Simulation summary

* Cu (space group Fm3̄m), atomic N adsorbate on the (111)-oriented surface, unreconstructed (557) vicinal, 12.4 Å wide terraces bounded by close-packed A steps (square microfacets), N in mid-terrace hcp hollows with 3 bonds to terrace Cu, adsorbates 7.6 Å apart parallel to the steps: r²SCAN+rVV10 on rescaled PBEsol geometries (remark: not checked against measurements) relative energy ΔE with respect to the most favorable terrace site 0.11 eV